First-principles data

hybrid DFT (HSE06) run on Ti5Ru3 (space group No. 123) finished: average DOS within approximately ±0.2 eV of the Fermi level = 0.512 states/eV per atom
DFT (PBEsol) run on TaPt2 (space group Fd-3m), on the lattice of TaCo2 finished: average DOS within approximately ±0.2 eV of the Fermi level = 0.643 states/eV per atom, isotropic shear modulus μ (Hill approximation) = 353.8 GPa, Young's modulus E in the Hill approximation = 941.1 GPa, C11 = 1258 GPa, C12 = 755.2 GPa, C44 = 444.9 GPa
vdW-DF2 run on Nb5CrMn4 (space group No. 123), -4.5% equibiaxial strain in (001) finished: average DOS within approximately ±0.2 eV of the Fermi level = 0.600 states/eV per atom, maximum site-projected spin moment = 0.000 Bohr magnetons
rev-vdW-DF2 run on ZrVW (space group Imma), +2.4% uniaxial strain along [001] finished: average DOS within approximately ±0.2 eV of the Fermi level = 1.160 states/eV per atom